Calculated properties

With r2SCAN+U, we obtain for Ca4CoO5 (R-3m, rhombohedral) a mass density of 3.88 g/cm^3.
With r2SCAN+rVV10, we obtain for AuClCs2 (P4/mmm, tetragonal) an E_form of -1.31 eV atom⁻¹.
Calculations on CaMnCr2O6 (Amm2) with r2SCAN+U yield a volume of 12.1 Å³ per atom.
With r²SCAN, we obtain for RbAg2As (P4/nmm) a volume of 29.2 Å³ per atom.
With r2SCAN+D4, we obtain for C3H3N3Cl4 (C2) a volume of 16.2 Å³ per atom.
Calculations on CuLi5N2 (Pmmm, orthorhombic) with HSE yield a net magnetization of 0.00 Bohr magnetons per atom.
With PBEsol+DMFT at 600 K with a fixed double counting, we obtain for Ni3Pt (R-3m, rhombohedral) (double counting: fixed, kelvin: 600) a magnetic-ion character at the poorer band edge in DMFT, set to 0 if gapless or if a wide band determines the gap of 0.0 %.
With PBE against the same mixture, we obtain for C3Ta3W (R3m, rhombohedral) (compare: mixture) an E(compound) − E(competing-phase mixture) in DFT-PBE of 22 meV/atom.
With r2SCAN+rVV10, we obtain for AgCl6Cs2V (P-3m1, trigonal) (remark: the magnetic order is undecided) a largest atomic magnetic moment of 1.75 Bohr magnetons, a saturation magnetization of 0.08 T and an energy by which FM order is favored over the best competing order of 0.0 meV per magnetic atom.
Calculations on O4Ta2V (Pnnm, orthorhombic) with r²SCAN yield a calculated min. direct gap of 1.46 eV.
With AFQMC on cohesion (with the RPA's size correction), we obtain for BeNNa (Pnma, orthorhombic) an auxiliary-field QMC cohesive energy E_coh of 3.88 eV atom⁻¹ and a relative correlation contribution to the cohesive energy of 37 %.
Calculations on HfI5Na (C2, monoclinic) with r²SCAN yield a net magnetization of 0.00 Bohr magnetons per atom.
Calculations on CuNaSe2Sn (P4/nmm, tetragonal) with HSE yield a calculated VBM–CBM gap of 0.67 eV.
Calculations on ScMgPd (P-62m) with GGA-PBE yield a net magnetization of 0.00 Bohr magnetons per atom.
With r2SCAN+rVV10, we obtain for LiAuI2 (P4222) a calculated VBM–CBM gap of 1.54 eV.
Calculations on Br2F11Fr5Zr2 (C2/m, monoclinic) with HSE yield a calculated VBM–CBM gap of 5.09 eV.
With r²SCAN, we obtain for BaPbRh2Sb (I4mm, tetragonal) an E_form of -0.61 eV atom⁻¹.
Calculations on Al3SbSe4 (P2_1/m, monoclinic) with r2SCAN+rVV10 yield a mass density of 4.13 g/cm^3 and a cohesion energy of 3.92 eV atom⁻¹.
With r²SCAN, we obtain for GeMnTi (P-62m, hexagonal) a largest atomic magnetic moment of 3.37 Bohr magnetons, a saturation magnetization of 0.66 T, an absolute DOS spin polarization at EF of 23 % and an energy by which FM order is favored over the best competing order of 118 meV per magnetic atom.
With self-consistent phonons (a learned potential corrected by r2SCAN+rVV10, on DFT's structure as the potential relaxed it when warm), we obtain for F39K35 (P2/m, monoclinic) (temperature: 300) a SCPH lowest static phonon frequency of the superlattice at 300 K with an interatomic potential corrected to the r2SCAN level of 18 1/cm, a lowest static phonon frequency among unit-cell-doubling modes at 300 K from SCPH using an r²SCAN-corrected interatomic potential of 60 1/cm, a static frequency of the lowest-lying zone-centre optic mode at 300 K by SCPH with an interatomic potential corrected to the r2SCAN level of 18 1/cm, an anharmonicity measure σ including zero-point motion at 300 K from SCPH with an r2SCAN-corrected potential of 0.65, a SCPH volume V at T = 300 K with an interatomic potential corrected to the r2SCAN level of 19.99 Å³ per atom and a vibrational free energy at 300 K from SCPH with an r2SCAN-corrected potential of -18.6 meV/atom.
With a study of an altermagnet's splitting in HSE06 (with r2SCAN+U's k-mesh correction), we obtain for monoclinic sodium hexafluoroferrate an average altermagnetic splitting ⟨ΔE⟩ from HSE06 of 0.005 eV.
With r2SCAN+rVV10, we obtain for CuFeO(OH)2F (Cc) a maximum altermagnetic spin splitting of 0.31 eV, an average AM spin splitting of 0.043 eV and an energy of the lowest non-altermagnetic order relative to the lowest altermagnetic order of 55.1 meV per magnetic atom.
With r²SCAN, we obtain for Bi3O4PbTe2 (Amm2, orthorhombic) a volume of 21.6 Å³ per atom.
With r²SCAN, we obtain for BaH6Pt3 (P6/mmm, hexagonal) a calculated VBM–CBM gap of 0.00 eV.
Calculations on NaNiSn (Pnma) with r²SCAN yield a volume of 19.3 Å³ per atom.
With r2SCAN+U+rVV10, we obtain for Cl2IW (Cmcm, orthorhombic) a mass density of 5.26 g/cm^3 and a decomposition energy (negative if stable) of 45 meV/atom.
Calculations on potassium hexafluoroarsenate (KAsF6) (R-3, rhombohedral) with r2SCAN+rVV10 yield a mass density of 3.59 g/cm^3, a decomposition energy (negative if stable) of -254 meV/atom and a cohesion energy of 3.85 eV atom⁻¹.
Calculations on BIrMg (P6_222, hexagonal) with r²SCAN yield a mass density of 9.97 g/cm^3, a cohesion energy of 5.51 eV atom⁻¹ and an electronic DOS g(EF) of 0.24 per eV per atom.
Calculations on barium hafnium sulfide (BaHfS3) (Pnma, orthorhombic) with HSE yield a calculated min. direct gap of 2.04 eV.
With r2SCAN+rVV10, we obtain for Ac2CuKSe4 (I-42d, tetragonal) a volume of 28.0 Å³ per atom.
Calculations on PtRhF8 (C2) with r²SCAN yield an E_form of -1.54 eV atom⁻¹.
Calculations on MgMnS2 (Pbcn, orthorhombic) with HSE yield a calculated VBM–CBM gap of 3.15 eV.